Simulation summary

thallium copper oxide (TlCu7O4) (space group P2/m)
functional: PBEsol
volume: 14.1 Å³/atom

molybdenum iron gallium germanide (MoFeGa2Ge2) (space group P-4m2), -0.8% uniaxial strain along [100]
functional: LDA
volume: 15.1 Å³/atom